Computed values

## pristine monoclinic HfO2(-111), reaction Hf* + Hacac(g) → Hf(acac)* + H* (on O) at a top Hf atom (originally bonded to 6 O), 1.31 nm^2 surface supercell
rev-vdW-DF2//r2SCAN+rVV10 results
remark: not checked against measurements
reaction energy of the ligand's uptake: -2.39 eV

## amorphous Al2O3 surface with an F coverage of 7.2 nm⁻², reaction AlCl2* + F* + SiCl4(g) → AlCl3* + SiFCl3(g) at a top Al atom (originally bonded to 2 O and 2 F), 1.11 nm^2 surface supercell
RPBE//r2SCAN+rVV10 results
remark: not checked against measurements; a state may be metastable; one patch of a glass that a learned potential made; the surface is metastable, as it has a lower form
reaction energy of the ligand's uptake: 0.72 eV